Computed values

Formula  Space group  Method  Field gradient Vzz (Ga) [×10²¹ V/m²]  Field gradient's asymmetry (Ga)  Quadrupole coupling size (Ga) [MHz]  Highest NQR line (Ga) [MHz]
Cu1 Ga2 Ni1 Sr2  No. 72  r²SCAN  3.56  0.15  14.7  7.39